- K1 Te1 Tl1(101) slab (Pnma, #62): r2SCAN+rVV10 surface energy γ 0.27 J/m²
- Co4 Mn1 Ti1 Zn2(112) slab (P4/mmm, #123): PBEsol surface energy γ 2.47 J/m²
- Li2 O1 Sc2(110) slab (Fd-3m, #227): r2SCAN+rVV10 surface energy γ 0.85 J/m²
- B1 Re6 W2(01-13) slab (P-3m1, #164): r2SCAN surface energy γ 2.64 J/m²
- KCu2Te2 (I4/mmm), (103) surface: r2SCAN surface energy γ 0.21 J/m²
- copper aluminum oxide(210) slab (Pna21, #33): r2SCAN surface energy γ 1.19 J/m²
- Al1 Be3 Cu1 Te5(1-30) slab (P1, #1): r2SCAN+rVV10 surface energy γ 0.60 J/m²
- B2 Cr1 Mo1(001) slab (Amm2, #38): r2SCAN surface energy γ 2.87 J/m²
- Al3 Pd4 Zn1(110) slab (P4/mmm, #123): r2SCAN surface energy γ 1.36 J/m²
- Ca6 H1 N1 Sn2(331) slab (Fm-3m, #225): r2SCAN (remark: may be polar) surface energy γ 0.93 J/m²
- Ba1 Li3 Mg2 Sb4 Y1(01-13) slab (P3m1, #156): r2SCAN (remark: may be polar) surface energy γ 0.54 J/m²
- N1 P1 W2(20-21) slab (P-6m2, #187): r2SCAN surface energy γ 1.77 J/m²
- Bi2 Mg1 Pd1 Rh2(110) slab (Cmmm, #65): r2SCAN surface energy γ 0.67 J/m²
- YInO3 (R-3), (11-20) surface: r2SCAN+rVV10 surface energy γ 1.50 J/m²
- Cs8 Ga27 Sb19(01-12) slab (R3, #146): r2SCAN+rVV10 (remark: may be polar) surface energy γ 0.67 J/m²
- LaLu(BO3)2 (P21/m), (100) surface: r2SCAN (remark: perhaps lowered by a distortion) surface energy γ 0.75 J/m²